transition-state theory on ωB97M-V//r²SCAN+rVV10 run on a-HfO₂ slab with 6.7 surface OH per nm², reaction O-H* + InMe3 → O-InMe2* + CH4 (InMe3 = trimethylindium) at a full inhibitor layer of (dimethylamino)trimethylsilane (bound by SiMe3(NMe2) + H* → SiC3H9* + C2H7N; 2.5 per nm²), cell footprint 1.19 nm², gas pressure set to 10 Pa (remark: not checked against measurements; one patch of a glass that a learned potential made; with estimated vibrations) finished: log10 of the site-normalized net reaction rate in s⁻¹ at 150 °C, with competing channels neglected = -1.7, log10 of the site-normalized net reaction rate in s⁻¹ at 250 °C, with competing channels neglected = -2.1, log10 of the site-normalized net reaction rate in s⁻¹ at 350 °C, with competing channels neglected = -2.3
transition-state theory on rev-vdW-DF2//r²SCAN+rVV10 run on amorphous SiO2 with 4.1 OH per nm², reaction [C2H3O2]* + RuCpEt(CO)2 → [C2H3O2]Ru(C5H5)Et(CO)* + CO (RuCpEt(CO)2 = dicarbonyl(cyclopentadienyl)(ethyl)ruthenium) at a full inhibitor layer of acetic acid (bound by AcOH + OH* → C2H3O2* + H2O; 3.4 per nm²), less one molecule per cell,, 1.45 nm² cell, gas at 10 Pa (remark: not checked against measurements; an unconfirmed saddle; one patch of a glass that a learned potential made; the slab has a lower form; with estimated vibrations) finished: log10 of the site-normalized net reaction rate in s⁻¹ at 150 °C, with competing channels neglected = -22.9, log10 of the site-normalized net reaction rate in s⁻¹ at 250 °C, with competing channels neglected = -18.7, log10 of the site-normalized net reaction rate in s⁻¹ at 350 °C, with competing channels neglected = -15.9
transition-state theory on rev-vdW-DF2//r²SCAN+rVV10 run on bare W(110) slab, reaction HfCl4 → HfCl3* + Cl* at a full inhibitor layer of 1-octanethiol (bound by OctSH → C8H17S* + ½ H2; 6.1 per nm²), less one molecule per cell,, cell footprint 1.48 nm², gas pressure set to 10 Pa (remark: not checked against measurements; from a constrained structure, not a true saddle; the inhibitors move aside, over an unknown barrier; the product can fall back, so it assumes a further step that takes 1 s; the top may be a constrained point on the way into the layer; with estimated vibrations) finished: log10 of the site-normalized net reaction rate in s⁻¹ at 150 °C, with competing channels neglected = -13.9, log10 of the site-normalized net reaction rate in s⁻¹ at 250 °C, with competing channels neglected = -13.5, log10 of the site-normalized net reaction rate in s⁻¹ at 350 °C, with competing channels neglected = -13.6
transition-state theory on optB88-vdW//r²SCAN+rVV10 run on TiN (100), bare, reaction C6H9* + H2 → BuCCH + H* at a full inhibitor layer of 1-hexyne (bound by BuCCH → C6H9* + ½ H2; 5.6 per nm²), cell footprint 1.78 nm², gas pressure set to 10 Pa (remark: r2SCAN+rVV10 missed its lab check on layers' densities and losses; may be too slow, as its settled product isn't used) finished: log10 of the site-normalized net reaction rate in s⁻¹ at 150 °C, with competing channels neglected = -13.2, log10 of the site-normalized net reaction rate in s⁻¹ at 250 °C, with competing channels neglected = -9.1, log10 of the site-normalized net reaction rate in s⁻¹ at 350 °C, with competing channels neglected = -6.3, log10 of the site-normalized net reaction rate in s⁻¹ at 450 °C, with competing channels neglected = -4.4
transition-state theory on r²SCAN+rVV10 run on bare Ru(0001) slab, reaction [C6H17N2Si]* + HfCp2Me2 → Me* + [C6H17N2Si]Hf(C5H5)2Me* (HfCp2Me2 = bis(cyclopentadienyl)dimethylhafnium) at a full inhibitor layer of bis(dimethylamino)dimethylsilane (bound by SiMe2(NMe2)2 → SiC6H17N2* + ½ H2; 1.9 per nm²), less one molecule per cell,, cell footprint 1.57 nm², gas pressure set to 10 Pa (remark: not checked against measurements; from a constrained structure, not a true saddle; the product can fall back, so it assumes a further step that takes 1 s; with estimated vibrations) finished: log10 of the site-normalized net reaction rate in s⁻¹ at 150 °C, with competing channels neglected = -20.8, log10 of the site-normalized net reaction rate in s⁻¹ at 250 °C, with competing channels neglected = -16.7, log10 of the site-normalized net reaction rate in s⁻¹ at 350 °C, with competing channels neglected = -15.9
transition-state theory on r²SCAN+rVV10 run on bare TaN(100) (cubic, distorted), reaction Ta(NMe2)5 → Ta(NMe2)4* + NMe2* (Ta(NMe2)5 = pentakis(dimethylamido)tantalum) at a full inhibitor layer of aniline (bound by aniline → C6H6N* + ½ H2; 3.9 per nm²), less one molecule per cell,, cell footprint 1.54 nm², gas pressure set to 10 Pa (remark: not checked against measurements; a product has no bond to the surface, and might desorb; from a constrained structure, not a true saddle; its electronic state is in doubt; the ideal slab's distortion is peculiar to this cell; with estimated vibrations) finished: log10 of the site-normalized net reaction rate in s⁻¹ at 150 °C, with competing channels neglected = -20.2, log10 of the site-normalized net reaction rate in s⁻¹ at 250 °C, with competing channels neglected = -17.4, log10 of the site-normalized net reaction rate in s⁻¹ at 350 °C, with competing channels neglected = -15.8
transition-state theory on optB88-vdW//r²SCAN+rVV10 run on bare Co(0001) slab, reaction Ru(EtCp)2 → Ru(EtCp)* + EtCp* (Ru(EtCp)2 = bis(ethylcyclopentadienyl)ruthenium) at a full inhibitor layer of trimethoxy(propyl)silane (bound by Si(nPr)(OMe)3 → SiC6H15O3* + ½ H2; 1.4 per nm²), cell footprint 1.47 nm², gas pressure set to 10 Pa (remark: not checked against measurements; from a constrained structure, not a true saddle; the product can fall back, so it assumes a further step that takes 1 s; with estimated vibrations) finished: log10 of the site-normalized net reaction rate in s⁻¹ at 150 °C, with competing channels neglected = -3.6, log10 of the site-normalized net reaction rate in s⁻¹ at 250 °C, with competing channels neglected = -5.4, log10 of the site-normalized net reaction rate in s⁻¹ at 350 °C, with competing channels neglected = -6.6
transition-state theory on rev-vdW-DF2//r²SCAN+rVV10 run on bare Cu(111) slab, reaction [C2H3O2]* + Hf(OiPr)4 → OiPr* + [C2H3O2]Hf(OiPr)3* (Hf(OiPr)4 = tetraisopropoxohafnium) at a full inhibitor layer of acetic acid (bound by AcOH → C2H3O2* + ½ H2; 6.7 per nm²), less one molecule per cell,, cell footprint 1.48 nm², gas pressure set to 10 Pa (remark: not checked against measurements; an unconfirmed saddle; the product can fall back, so it assumes a further step that takes 1 s; with estimated vibrations) finished: log10 of the site-normalized net reaction rate in s⁻¹ at 150 °C, with competing channels neglected = -9.5, log10 of the site-normalized net reaction rate in s⁻¹ at 250 °C, with competing channels neglected = -10.7, log10 of the site-normalized net reaction rate in s⁻¹ at 350 °C, with competing channels neglected = -11.5
transition-state theory on rev-vdW-DF2//r²SCAN+rVV10 run on β-Si₃N₄(0001) with 6.0 × 10¹⁴ cm⁻² OH and 6.0 × 10¹⁴ cm⁻² NH, reaction O-H* + MoCl5 → O-MoCl4* + HCl at a full inhibitor layer of bis(dimethylamino)dimethylsilane (bound by SiMe2(NMe2)2 + H* → SiC4H12N* + C2H7N; 2.0 per nm²), cell footprint 1.50 nm², gas pressure set to 10 Pa (remark: not checked against measurements; the slab has a lower form; with estimated vibrations) finished: log10 of the site-normalized net reaction rate in s⁻¹ at 250 °C, with competing channels neglected = -18.7, log10 of the site-normalized net reaction rate in s⁻¹ at 400 °C, with competing channels neglected = -14.7, log10 of the site-normalized net reaction rate in s⁻¹ at 550 °C, with competing channels neglected = -12.1
transition-state theory on r²SCAN+rVV10 run on hydroxylated rutile SnO₂ (110) slab with 4.7 terminal OH/nm² and 4.7 bridging OH/nm², reaction O-H* + HfCl4 → O-HfCl3* + HCl, cell footprint 1.29 nm², gas pressure set to 10 Pa (remark: this method missed its lab check on sticking probabilities; sensitive to the slab's thickness) finished: log10 of the site-normalized net reaction rate in s⁻¹ at 150 °C, with competing channels neglected = 2.3, log10 of the site-normalized net reaction rate in s⁻¹ at 250 °C, with competing channels neglected = 3.8, log10 of the site-normalized net reaction rate in s⁻¹ at 350 °C, with competing channels neglected = 4.1, log10 of the site-normalized net reaction rate in s⁻¹ at 450 °C, with competing channels neglected = 4.0
transition-state theory on rev-vdW-DF2//r²SCAN+rVV10 run on OH-terminated wurtzite ZnO(0001) with a bridging hydroxyl density of 5.6 nm⁻², reaction O-[C3H9Si]* + MoCl5 → O-MoCl4* + [C3H9Si]Cl at a full inhibitor layer of (dimethylamino)trimethylsilane (bound by SiMe3(NMe2) + H* → SiC3H9* + C2H7N; 2.8 per nm²), cell footprint 1.44 nm², gas pressure set to 10 Pa (remark: not checked against measurements; a surface atom is drawn up, over an unknown barrier; from a constrained structure, not a true saddle; may be too low, as electrons probably enter the slab's coarsely sampled conduction band; other bonds change too; the polar slab has an unscreened field; the top may be a constrained point on the way into the layer; with estimated vibrations) finished: log10 of the site-normalized net reaction rate in s⁻¹ at 250 °C, with competing channels neglected = -14.8, log10 of the site-normalized net reaction rate in s⁻¹ at 400 °C, with competing channels neglected = -11.8, log10 of the site-normalized net reaction rate in s⁻¹ at 550 °C, with competing channels neglected = -9.9
transition-state theory on optB88-vdW//r²SCAN+rVV10 run on OH-terminated wz-CoO(0001), 5.7 bridge-bonded OH per nm², a model for cobalt's native oxide, reaction O-H* + HfCp2Me2 → O-Hf(C5H5)2Me* + CH4 (HfCp2Me2 = bis(cyclopentadienyl)dimethylhafnium), cell footprint 1.40 nm², gas pressure set to 10 Pa (remark: r2SCAN+rVV10 missed its lab check on sticking probabilities; an approximate top, which may be no true saddle; the saddle covers only part of the step; this method nearly closes the oxide's gap) finished: log10 of the site-normalized net reaction rate in s⁻¹ at 150 °C, with competing channels neglected = 2.3, log10 of the site-normalized net reaction rate in s⁻¹ at 250 °C, with competing channels neglected = 1.4, log10 of the site-normalized net reaction rate in s⁻¹ at 350 °C, with competing channels neglected = 0.8, log10 of the site-normalized net reaction rate in s⁻¹ at 450 °C, with competing channels neglected = 0.4
transition-state theory on rev-vdW-DF2//r²SCAN+rVV10 run on bare Mo(110) slab, reaction [C5H7O2]* + MoF6 → F* + [C5H7O2]MoF5* at a full inhibitor layer of acetylacetone (enol) (bound by Hacac → C5H7O2* + ½ H2; 3.3 per nm²), cell footprint 1.54 nm², gas pressure set to 10 Pa (remark: not checked against measurements; each molecule is taken to wait as the bound ion; the adsorbed precursor is ionized, so this holds only at about one per cell; the product can fall back, so it assumes a further step that takes 1 s; with estimated vibrations) finished: log10 of the site-normalized net reaction rate in s⁻¹ at 250 °C, with competing channels neglected = -16.2, log10 of the site-normalized net reaction rate in s⁻¹ at 400 °C, with competing channels neglected = -11.7, log10 of the site-normalized net reaction rate in s⁻¹ at 550 °C, with competing channels neglected = -10.0
transition-state theory on rev-vdW-DF2//r²SCAN+rVV10 run on NH₂- and H-passivated Si(100)-(2×1) with one of each on every dimer and the NH₂ groups lined up on a single side of the row, reaction Si-H* + MoOCl4 → Si-Cl* + MoHOCl3, cell footprint 1.18 nm², gas pressure set to 10 Pa (remark: this method missed its lab check on sticking probabilities; an electron probably moves on adsorption; with estimated vibrations) finished: log10 of the site-normalized net reaction rate in s⁻¹ at 150 °C, with competing channels neglected = 3.4, log10 of the site-normalized net reaction rate in s⁻¹ at 250 °C, with competing channels neglected = 3.8, log10 of the site-normalized net reaction rate in s⁻¹ at 350 °C, with competing channels neglected = 3.3, log10 of the site-normalized net reaction rate in s⁻¹ at 450 °C, with competing channels neglected = 2.9
transition-state theory on optB88-vdW//r²SCAN+rVV10 run on amorphous MoO₃ with a surface OH density of 4.1 per nm², a proxy for native molybdenum oxide, with the product of O-H* + MoO₂Br₂ → O-MoO₂Br* + HBr in place, reaction MoO2Br* + H2 → (MoO2Br·H2)* (with its H-H bond parted), cell footprint 1.46 nm², gas pressure set to 10 Pa (remark: not checked against measurements; a structure isn't fully relaxed; one patch of a glass that a learned potential made; the path was followed in a higher electronic state; the precursor's own reaction is doubtful; with estimated vibrations) finished: log10 of the site-normalized net reaction rate in s⁻¹ at 150 °C, with competing channels neglected = -17.7, log10 of the site-normalized net reaction rate in s⁻¹ at 250 °C, with competing channels neglected = -13.9, log10 of the site-normalized net reaction rate in s⁻¹ at 350 °C, with competing channels neglected = -11.3, log10 of the site-normalized net reaction rate in s⁻¹ at 450 °C, with competing channels neglected = -9.4
transition-state theory on ωB97M-V//r²SCAN+rVV10 run on a-Ta₂O₅ slab with 4.7 surface OH per nm², reaction MoCp2H2 → MoH(C5H5)2* + H* (MoCp2H2 = bis(cyclopentadienyl)dihydridomolybdenum), cell footprint 1.27 nm², gas pressure set to 10 Pa (remark: r2SCAN+rVV10 missed its lab check on sticking probabilities; one patch of a glass that a learned potential made; the product can fall back, so it assumes a further step that takes 1 s; the slab has a lower form; with estimated vibrations) finished: log10 of the site-normalized net reaction rate in s⁻¹ at 150 °C, with competing channels neglected = -11.3, log10 of the site-normalized net reaction rate in s⁻¹ at 250 °C, with competing channels neglected = -9.6, log10 of the site-normalized net reaction rate in s⁻¹ at 350 °C, with competing channels neglected = -10.2, log10 of the site-normalized net reaction rate in s⁻¹ at 450 °C, with competing channels neglected = -10.7
transition-state theory on optB88-vdW//r²SCAN+rVV10 run on NiAl (110), bare, reaction Ru(dmbd)(CO)3 → C9H9O3Ru* + H* (by C-H scission; Ru(dmbd)(CO)3 = tricarbonyl(2,3-dimethylbutadiene)ruthenium), cell footprint 0.92 nm², gas pressure set to 10 Pa (remark: r2SCAN+rVV10 missed its lab check on sticking probabilities; assumes that the H is carried off; other bonds change too; the adsorbed molecule has a nearly broken bond; with estimated vibrations) finished: log10 of the site-normalized net reaction rate in s⁻¹ at 150 °C, with competing channels neglected = -2.4, log10 of the site-normalized net reaction rate in s⁻¹ at 250 °C, with competing channels neglected = -2.6, log10 of the site-normalized net reaction rate in s⁻¹ at 350 °C, with competing channels neglected = -2.8, log10 of the site-normalized net reaction rate in s⁻¹ at 450 °C, with competing channels neglected = -2.8
transition-state theory on optB88-vdW//r²SCAN+rVV10 run on hydroxylated monoclinic ZrO₂ (1̄11) surface with a bridging OH density of 4.5 nm⁻², reaction MoCl5 → MoCl4* + Cl* at a full inhibitor layer of butanal (bound by butanal + H* → C4H9O*; 3.0 per nm²), less one molecule per cell,, cell footprint 1.33 nm², gas pressure set to 10 Pa (remark: not checked against measurements; an unconfirmed saddle; in the adsorbed product the ligand only bridges to the surface; other bonds change too; the true top may be higher; with estimated vibrations) finished: log10 of the site-normalized net reaction rate in s⁻¹ at 250 °C, with competing channels neglected = 4.1, log10 of the site-normalized net reaction rate in s⁻¹ at 400 °C, with competing channels neglected = 4.1, log10 of the site-normalized net reaction rate in s⁻¹ at 550 °C, with competing channels neglected = 4.0
transition-state theory on rev-vdW-DF2//r²SCAN+rVV10 run on O-MoCl₄*-bearing amorphous WO₃ surface (4.1 OH per nm², representing native WOx) formed by O-H* + MoCl₅ → O-MoCl₄* + HCl, reaction MoCl4* + H2 → MoHCl3* + HCl, cell footprint 1.46 nm², gas pressure set to 10 Pa (remark: not checked against measurements; one patch of a glass that a learned potential made; the precursor's own reaction is doubtful) finished: log10 of the site-normalized net reaction rate in s⁻¹ at 150 °C, with competing channels neglected = -9.1, log10 of the site-normalized net reaction rate in s⁻¹ at 250 °C, with competing channels neglected = -6.8, log10 of the site-normalized net reaction rate in s⁻¹ at 350 °C, with competing channels neglected = -5.2, log10 of the site-normalized net reaction rate in s⁻¹ at 450 °C, with competing channels neglected = -4.1
transition-state theory on rev-vdW-DF2//r²SCAN+rVV10 run on Si₀.₅Ge₀.₅(100) terminated with OH on the Si atom and H on the Ge atom of every dimer, on alternate sides of the row, reaction O-[C3H9Si]* + Ru(EtCp)2 → O-Ru(EtCp)* + [C3H9Si]EtCp (Ru(EtCp)2 = bis(ethylcyclopentadienyl)ruthenium) at a full inhibitor layer of (dimethylamino)trimethylsilane (bound by SiMe3(NMe2) + H* → SiC3H9* + C2H7N; 3.3 per nm²), less one molecule per cell,, cell footprint 1.22 nm², gas pressure set to 10 Pa (remark: not checked against measurements; from a constrained structure, not a true saddle; one random arrangement of the alloy; the final products' energy is unknown; with estimated vibrations) finished: log10 of the site-normalized net reaction rate in s⁻¹ at 150 °C, with competing channels neglected = -54.4, log10 of the site-normalized net reaction rate in s⁻¹ at 250 °C, with competing channels neglected = -44.4, log10 of the site-normalized net reaction rate in s⁻¹ at 350 °C, with competing channels neglected = -37.6
transition-state theory on rev-vdW-DF2//r²SCAN+rVV10 run on bare Pt(111) slab, reaction Hf(NMe2)4 → Hf(NMe2)3* + NMe2* (Hf(NMe2)4 = tetrakis(dimethylamido)hafnium) at a full inhibitor layer of butylphosphonic acid (bound by BuPO3H2 → PC4H10O3* + ½ H2; 4.8 per nm²), cell footprint 1.67 nm², gas pressure set to 10 Pa (remark: not checked against measurements; a surface atom is drawn up, over an unknown barrier; from a constrained structure, not a true saddle; the final products' energy is unknown; the inhibitors move aside, over an unknown barrier; with estimated vibrations) finished: log10 of the site-normalized net reaction rate in s⁻¹ at 150 °C, with competing channels neglected = -39.5, log10 of the site-normalized net reaction rate in s⁻¹ at 250 °C, with competing channels neglected = -33.4, log10 of the site-normalized net reaction rate in s⁻¹ at 350 °C, with competing channels neglected = -29.2
transition-state theory on rev-vdW-DF2//r²SCAN+rVV10 run on bare Ir(111), reaction HfCl4 → HfCl3* + Cl* at a full inhibitor layer of butanethiol (bound by BuSH → C4H9S* + ½ H2; 5.7 per nm²), less one molecule per cell,, 1.59 nm² cell, gas at 10 Pa (remark: not checked against measurements; the product can fall back, so it assumes a further step that takes 1 s; with estimated vibrations) finished: log10 of the site-normalized net reaction rate in s⁻¹ at 150 °C, with competing channels neglected = -10.7, log10 of the site-normalized net reaction rate in s⁻¹ at 250 °C, with competing channels neglected = -11.1, log10 of the site-normalized net reaction rate in s⁻¹ at 350 °C, with competing channels neglected = -11.3
transition-state theory on optB88-vdW//r²SCAN+rVV10 run on bare C54-phase TiSi₂(001), reaction C4H10O3P* + H2O → BuPO3H2 + OH* at a full inhibitor layer of butylphosphonic acid (bound by BuPO3H2 → PC4H10O3* + H*; 3.8 per nm²), cell footprint 1.57 nm², gas pressure set to 10 Pa (remark: r2SCAN+rVV10 missed its lab check on layers' densities and losses; includes a rearrangement of the surface; the loss may only thin the layer; the saddle may be that of another motion; the slab has a lower form) finished: log10 of the site-normalized net reaction rate in s⁻¹ at 150 °C, with competing channels neglected = -26.6, log10 of the site-normalized net reaction rate in s⁻¹ at 250 °C, with competing channels neglected = -19.8, log10 of the site-normalized net reaction rate in s⁻¹ at 350 °C, with competing channels neglected = -15.2, log10 of the site-normalized net reaction rate in s⁻¹ at 450 °C, with competing channels neglected = -11.9